DFT results

surface reaction Al(CH<sub>3</sub>)Cl_ads → Al(CH<sub>3</sub>)_ads + Cl_ads on single-crystal Ru(0001) by harmonic transition-state theory on RPBE//rev-vdW-DF2 => log10 of the forward rate constant in s⁻¹ at 200 °C 11.9, log10 of the forward rate constant in s⁻¹ at 300 °C 12.0, log10 of the forward rate constant in s⁻¹ at 400 °C 12.0, log10 of the reverse rate constant in s⁻¹ at 300 °C, per site at unit coverages 9.4
dissociation of adsorbed Mo(CO) into Mo* and CO* on Mo(110) by harmonic transition-state theory on RPBE//rev-vdW-DF2 => log10 of the forward rate constant in s⁻¹ at 200 °C 12.6, log10 of the forward rate constant in s⁻¹ at 300 °C 12.9, log10 of the forward rate constant in s⁻¹ at 400 °C 13.1, log10 of the reverse rate constant in s⁻¹ at 300 °C, per site at unit coverages 13.1